Simulation summary

Formula; Symmetry; System; Method; Remark; Result
CrNi2Al3; P4/mmm; +1% biaxial strain in the (001) plane; r²SCAN; not the ground state; "a 2.917 Å; c-axis length 8.838 Å; density 5.528 g/cc; mean distance to the closest neighbouring atom 2.515 Å; shortest Cr–X distance (X in the first shell) 2.619 Å; longest center-to-vertex distance in the Cr coordination polyhedron 3.020 Å"
AgPt₆Zr; P4/mmm; ε_biax = +2.4% in the (001) plane; r²SCAN; -; "a 4.095 Å; c-axis length 7.757 Å; density 17.48 g/cc; mean distance to the closest neighbouring atom 2.816 Å; shortest Pt–X distance (X in the first shell) 2.812 Å; longest center-to-vertex distance in the Pt coordination polyhedron 2.896 Å"
ZnCuAgGeTe₄; I4̄; -; r²SCAN; -; "a 6.129 Å; c-axis length 12.29 Å; density 5.899 g/cc; mean distance to the closest neighbouring atom 2.607 Å"
In4Ga2Se5S; P3m1; at 6 GPa; HSE06+D3; -; "a 3.776 Å; c-axis length 23.18 Å; density 5.951 g/cc; mean distance to the closest neighbouring atom 2.509 Å; shortest In–X distance (X in the first shell) 2.473 Å; longest center-to-vertex distance in the In coordination polyhedron 2.704 Å"